Calculated properties

## amorphous SiO2 with 4.1 OH per nm², reaction [C2F3O2]* + Ru(EtCp)2 → EtCp* + [C2F3O2]Ru(EtCp) (Ru(EtCp)2 = bis(ethylcyclopentadienyl)ruthenium) at a full inhibitor layer of CF3COOH (bound by CF3COOH + OH* → C2O2F3* + H2O; 3.4 per nm²), 1.45 nm² cell
ωB97M-V//r2SCAN+rVV10 results
remark: not checked against measurements; crowded by its periodic images; from a constrained structure, not a true saddle; one patch of a glass that a learned potential made; the slab has a lower form
activation energy from the adsorbed state: 3.52 eV